Calculated properties

rev-vdW-DF2 predicts that the reaction Ru(PF3)5* → Ru(PF3)4* + PF3* on Ru(0001) precovered with 7.5 O per nm² (1.59 nm² cell) has a Ru-P distance in the transition state (breaking bond) of 3.21 Å, a magnitude of the transition state's imaginary frequency (rigid slab) of 55 cm-1, a net Bader charge on the adsorbate in the transition state of 0.42 e and a zero-point correction to the forward barrier of -0.03 eV.